Calculated properties

Compound & Symmetry & Theory & Valence-band spin splitting [meV] & Valence-band spin-splitting coefficient α [eV Å] & Magnitude of the conduction-band spin splitting [meV] & Conduction-band spin-splitting coefficient α [eV Å] \\
\hline
C8H8Cl2N4 & P-1, #2 & r2SCAN + spin-orbit coupling & 0.00 & 0.00 & 0.00 & 0.00 \\